{"compound": "reaction WOF4(g) + 2 HCHO(g) → W(s) + CO2(g) + CO(g) + 4 HF(g)", "method": "RPBE//rev-vdW-DF2", "remark": "this method missed its lab check, putting depositions too far uphill", "electronic reaction energy [eV]": 2.08, "reaction free energy with each gas at 1 bar (200 °C) [eV]": 0.20, "reaction free energy with each gas at 1 bar (300 °C) [eV]": -0.18, "reaction free energy with each gas at 1 bar (400 °C) [eV]": -0.57}
{"compound": "reaction Ni(dmap)2(g) + 4 SiH3Cl(g) → NiSi2(s) + Hdmap(g) + CH3N(CH3)CH2C(CH3)O(g) + 2 SiH2Cl2(g) + 4 H2(g)", "system": "Hdmap: 1-dimethylamino-2-propanol, dmap: 1-dimethylamino-2-propoxide", "method": "rev-vdW-DF2", "remark": "this method missed its lab check, putting depositions too far uphill", "electronic reaction energy [eV]": -1.48, "reaction free energy with each gas at 1 bar (200 °C) [eV]": -3.70, "reaction free energy with each gas at 1 bar (300 °C) [eV]": -4.12, "reaction free energy with each gas at 1 bar (400 °C) [eV]": -4.54}
{"compound": "reaction HfI4(gas) + 4 SiH4(gas) ⟶ HfSi2(solid) + 2 SiI2(gas) + 8 H2(gas)", "method": "RPBE//rev-vdW-DF2", "remark": "this method missed its lab check, putting depositions too far uphill", "electronic reaction energy [eV]": 3.32, "reaction free energy with each gas at 1 bar (200 °C) [eV]": 0.26, "reaction free energy with each gas at 1 bar (300 °C) [eV]": -0.31, "reaction free energy with each gas at 1 bar (400 °C) [eV]": -0.90}
{"compound": "reaction Ru(chd)(CO)3(g) + 3 H2O(g) → Ru(s) + C6H6(g) + 3 CO2(g) + 4 H2(g)", "system": "chd: 1,3-cyclohexadiene", "method": "RPBE//rev-vdW-DF2", "remark": "this method missed its lab check, putting depositions too far uphill", "electronic reaction energy [eV]": 0.06, "reaction free energy with each gas at 1 bar (200 °C) [eV]": -2.75, "reaction free energy with each gas at 1 bar (300 °C) [eV]": -3.18, "reaction free energy with each gas at 1 bar (400 °C) [eV]": -3.62}
{"compound": "reaction Cu(hfac)(vtms)(g) + 5/2 H2(g) + 4 O2(g) → Cu(s) + vtms(g) + 5 CO2(g) + 6 HF(g)", "system": "hfac: hexafluoroacetylacetonate, vtms: vinyltrimethylsilane, SiC5H12", "method": "RPBE//rev-vdW-DF2", "remark": "this method missed its lab check, putting depositions too far uphill", "electronic reaction energy [eV]": -20.24, "reaction free energy with each gas at 1 bar (200 °C) [eV]": -23.34, "reaction free energy with each gas at 1 bar (300 °C) [eV]": -24.04, "reaction free energy with each gas at 1 bar (400 °C) [eV]": -24.73}
{"compound": "reaction 2 ZrCp2Cl2(g) + 6 H2(g) + 2 SiH4(g) → ZrSi2(s) + ZrCl4(g) + 10 C2H4(g)", "method": "RPBE//rev-vdW-DF2", "remark": "this method missed its lab check, putting depositions too far uphill", "electronic reaction energy [eV]": 0.31, "reaction free energy with each gas at 1 bar (200 °C) [eV]": -0.68, "reaction free energy with each gas at 1 bar (300 °C) [eV]": -1.11, "reaction free energy with each gas at 1 bar (400 °C) [eV]": -1.52}
{"compound": "reaction Co(CH2CHCH2)(CO)3(g) + 4 SiH3Cl(g) → CoSi2(s) + 2 SiCl2(g) + 3/2 C2H2(g) + 3 CO(g) + 7 H2(g)", "method": "rev-vdW-DF2", "remark": "this method missed its lab check, putting depositions too far uphill", "electronic reaction energy [eV]": 6.79, "reaction free energy with each gas at 1 bar (200 °C) [eV]": 0.83, "reaction free energy with each gas at 1 bar (300 °C) [eV]": -0.25, "reaction free energy with each gas at 1 bar (400 °C) [eV]": -1.33}
{"compound": "reaction MoH2Cp2(g) + 2/3 CH3OH(g) → Mo(s) + 10/3 CH3CCH(g) + 2/3 HCHO(g)", "method": "r²SCAN+rVV10//rev-vdW-DF2", "remark": "this method missed its lab check, putting depositions too far uphill", "electronic reaction energy [eV]": 5.41, "reaction free energy with each gas at 1 bar (200 °C) [eV]": 3.02, "reaction free energy with each gas at 1 bar (300 °C) [eV]": 2.55, "reaction free energy with each gas at 1 bar (400 °C) [eV]": 2.09}